{"compound": "monoclinic GaV2O6", "space_group": "Cm", "method": "r2SCAN+U", "bulk modulus B0 [GPa]": 141}
{"compound": "tetragonal MnFe3Al4", "space_group": "I4/mmm", "method": "r2SCAN", "ρ [g cm⁻³]": 5.35, "formation energy ΔEcp relative to the most competing phases [meV/atom]": 61, "atomization energy per atom [eV atom⁻¹]": 4.15, "DOS(EF) [per eV per atom]": 0.45}
{"compound": "Fe6AlB2", "space_group": "Immm", "method": "r2SCAN", "maximum atomic magnetic moment μ_max [μB]": 2.60, "magnetisation μ0M [T]": 1.78, "absolute spin polarisation at the Fermi level [%]": 40, "min(E_non-FM) − EFM [meV per magnetic atom]": 110}
{"compound": "monoclinic HfSi2O6", "space_group": "C2/c", "system": "temperature: 300, grain: 20", "method": "Boltzmann equation in PET-MAD, on a structure that the potential relaxed and DFT didn't", "average phonon thermal conductivity at 300 K from Boltzmann transport with an ML potential [W/(m·K)]": 8.57, "maximum directional lattice thermal conductivity κ_lat at T = 300 K (BTE with MLIP force constants) [W/(m·K)]": 12.05, "MLIP-BTE phonon thermal conductivity at 300 K, minimised over all directions [W/(m·K)]": 6.35, "κph anisotropy ratio (max/min, 300 K, MLFF + BTE)": 1.90, "isotopically pure mean κL at 300 K (MLIP, BTE) [W/(m·K)]": 8.60, "average phonon broadening relative to mode frequency at 300 K from the BTE with a machine-learning force field [%]": 1.29}
{"compound": "rhombohedral CdCN2 (cadmium cyanamide)", "space_group": "R-3m", "system": "(01-12) surface", "method": "r2SCAN", "VBM depth below vacuum [eV]": 5.0}
{"compound": "tetragonal MnPt12Sn3", "space_group": "P4/mmm", "method": "r2SCAN", "enthalpy of formation [eV atom⁻¹]": -0.4}
{"compound": "orthorhombic Ti2BN", "space_group": "Cmcm", "system": "(010) surface", "method": "r2SCAN+rVV10", "E_surf [J m⁻²]": 2.3}
{"compound": "cubic KMgBO3", "space_group": "P213", "method": "r2SCANh", "optical dielectric constant": 2.33, "lowest optical phonon frequency ω_opt(Γ) [cm⁻¹]": 102, "highest zone-centre vibrational frequency including the LO shift [cm⁻¹]": 1412}
{"compound": "perovskite TbVO3", "space_group": "Pnma", "method": "r2SCAN", "ρ [g cm⁻³]": 7.60}
{"compound": "Pd4Al", "space_group": "P213", "method": "r2SCAN", "shear modulus [GPa]": 45, "Young's modulus E [GPa]": 124}
{"compound": "orthorhombic LiPbInO4", "space_group": "Imma", "system": "(110) surface", "method": "r2SCAN", "E_surf [J m⁻²]": 0.8}
{"compound": "tetragonal Pt2Ge", "space_group": "I4/mmm", "method": "r2SCAN", "enthalpy of formation [eV atom⁻¹]": -0.4}
{"compound": "Hf2PdSb3", "space_group": "P-4m2", "method": "PBEsol", "ρ [g cm⁻³]": 10.67, "formation energy ΔEcp relative to the most competing phases [meV/atom]": 69, "DOS(EF) [per eV per atom]": 0.50}
{"compound": "rhombohedral C5N4", "space_group": "R3c", "method": "r2SCAN", "magnetic moment [μB per atom]": 0.0}
{"compound": "triclinic Sr3Ga4O9", "space_group": "P-1", "method": "r2SCAN0", "remark": "without LO-TO splitting", "highest optical phonon frequency at Γ [cm⁻¹]": 790}
{"compound": "Pr5Os2Ag", "space_group": "I4/mcm", "system": "gap: HSE06", "method": "PBEsol, with independent particles", "layer thickness d (OD = 3, λ = 193 nm) [nm]": 54, "refractive index n of the film at 193 nm": 1.04, "extinction coefficient k of the film at 193 nm": 2.07}
{"compound": "tetragonal ordered BeGe0.5Si0.5P2", "space_group": "I-4", "method": "PBEsol, with HSE06's band energies", "acoustic phonon contribution to electron resistivity (to the nearest 5%) [%]": 5, "electron momentum scattering time [fs]": 190, "electron mobility along the highest-mobility axis (full matrix elements) [cm² V⁻¹ s⁻¹]": 950, "abs(S) at ne = 10¹⁸ cm⁻³ (same model) [μV/K]": 310, "DOS effective mass m*d of electrons with HSE06 band energies [m0]": 0.35, "μn in the basal plane of a hexagonal, trigonal or tetragonal structure [cm² V⁻¹ s⁻¹]": 940}
{"compound": "monoclinic Y5CuTe4", "space_group": "C2/m", "system": "temperature: 300", "method": "Boltzmann equation in r2SCAN+rVV10", "remark": "without scattering by electrons; metallic, and in good metals electrons carry most of the heat; the lattice part leaves out scattering by electrons, so may be too high", "Tr(κL)/3 at 300 K from DFT (r2SCAN) and the Boltzmann transport equation [W/(m·K)]": 7.78, "lattice thermal conductivity along the least conductive direction at 300 K (dispersion-corrected r2SCAN) [W/(m·K)]": 5.86, "ratio of the largest to the smallest principal lattice thermal conductivity at 300 K in r2SCAN with van der Waals interactions": 1.53}
{"compound": "C-type gallium metaphosphate", "method": "r2SCAN", "remark": "without LO-TO splitting", "highest optical phonon frequency at Γ [cm⁻¹]": 1340}
{"compound": "orthorhombic Sc2HfSe4", "space_group": "Cmmm", "method": "the Boltzmann equation for a metal (on r2SCAN's electron-phonon coupling, with PBEsol's spin-orbit correction)", "electron MFP at 300 K (r²SCAN, incl. SOC correction if any) [nm]": 2.9, "ρph(300 K) [micro-ohm cm]": 64.84, "r2SCAN resistivity of a square wire of width 8 nm at 300 K, including any spin-orbit correction [micro-ohm cm]": 61.1, "Drude relaxation time at 300 K (r2SCAN, with any spin-orbit correction) [fs]": 4.9, "resistivity along the most resistive direction divided by that along the least resistive (r²SCAN, any spin-orbit correction included)": 1.72, "phonon-limited resistivity at 300 K along the most conductive direction (r2SCAN, with any spin-orbit correction) [micro-ohm cm]": 47.26}
{"compound": "SrPd2Bi2", "space_group": "P21/m", "method": "r2SCAN", "volume per atom [Å3/atom]": 26}
{"compound": "monoclinic GaV3O9", "space_group": "C2/c", "method": "r2SCAN+U", "shear modulus [GPa]": 30, "Young's modulus E [GPa]": 74}
{"compound": "monoclinic Cu2ZnSiTe3S", "space_group": "Cm", "method": "HSE06", "volume per atom [Å3/atom]": 25}
{"compound": "tetragonal Fe8Ir", "space_group": "I4/mmm", "method": "r2SCAN", "magnetic moment [μB per atom]": 2.5}
{"compound": "rhombohedral HgIn2Te2", "space_group": "R-3m", "system": "(0001) surface", "method": "r2SCAN+rVV10", "VBM depth below vacuum [eV]": 5.6}
{"compound": "trigonal ordered CuIn0.5Al0.5O2", "space_group": "P-3m1", "method": "full matrix elements in PBEsol, on HSE06's bands", "μp (full-matrix-element calculation) [cm² V⁻¹ s⁻¹]": 13}
{"compound": "YIr2O6", "space_group": "P-31m", "method": "r2SCAN", "magnetic moment [μB per atom]": 0.0}
{"compound": "tetragonal ordered Mg0.4Zn0.6Se0.2S0.8", "space_group": "I-4m2", "method": "DD-RSH-CAM with spin-orbit coupling", "calculated band gap [eV]": 4.2}
{"compound": "rock-salt calcium telluride", "space_group": "Fm-3m", "method": "HSE06", "calculated Eg (direct) [eV]": 3.53}
{"compound": "tetragonal ordered CdSn0.5Si0.5P2", "space_group": "I-4", "method": "r2SCAN", "κL along the highest-κ direction at 300 K (r2SCAN, BTE) [W/(m·K)]": 12.66}
{"compound": "Ag2TiO3", "space_group": "C2/c", "method": "G0W0 from r2SCAN, before the exciton", "calculated Eg (G0W0, no excitonic correction) [eV]": 2.64}
{"compound": "tetragonal RbBa2Bi2O7", "space_group": "I4mm", "method": "r2SCAN", "enthalpy of formation [eV atom⁻¹]": -1.9}